Computed values

OFR2 run on K2RuOsO2Cl8 [P-1] (remark: doubtful: it includes the strain energy of another functional's geometry) finished: mixing energy relative to KOsOCl4 and KRuOCl4 in the C2/m structure = -12.11 meV/atom